When trigonal CuBr3 in P3121, No. 152 is calculated with rev-vdW-DF2, the formation energy is -0.1 eV/atom.